Simulation summary

4H-carborundum, B_C–O_C center, 4H polytype, charge 0, spin 1/2, on the hexagonal site of C and the quasi-cubic site of C, about Cs symmetry, nucleus: C with 4 Si at 1.87 to 1.89 Å, 4.62 Å from the atom with the most spin by DD-PBE0 on HSE06 geometries => ¹³C isotropic hyperfine parameter a_iso 16.4 MHz, ¹³C anisotropic hyperfine parameter b (A∥ = a + 2b) 1.73 MHz, atomic spin population (Voronoi partitioning) 0.018 electrons